Calculated properties

* Mg2Cd2TeS3 (Cm, #8): r²SCAN static dielectric constant κ 8.2
* Ag2CdSiSe4 (I-42m, #121): LDA (VWN) (remark: doubtful: the gap is so narrow that the bands may be crossed or inverted) calculated minimum vertical band gap 0.224 eV
* Ta2WSi6 (C222, #21): PET-OMat-S (machine-learned potential) incompressibility 195 GPa
* AgIr2Sn2 (P-3m1, #164): MACE-MPA-0 (machine-learned potential) lowest Γ-point phonon frequency excluding acoustic modes (imaginary reported as negative) 68.92 cm-1
* Y2AgSn (Fm-3m, #225): r2SCAN-L V/N 25.1 Å³/atom
* HfPdNi2Ge2 (P4mm, #99), +3% (001) biaxial strain: HISS+SOC calculated electronic band gap 0.00 eV
* GeC (P-6m2, #187), -3% (0001) biaxial strain: GFN1-xTB (tight binding) lowest Γ-point phonon frequency excluding acoustic modes (imaginary reported as negative) 93.05 cm-1
* Al7P4Sb3 (R3m): AM05 (remark: doubtful: it includes the strain energy of another functional's geometry) formation energy per atom -0.26 eV/atom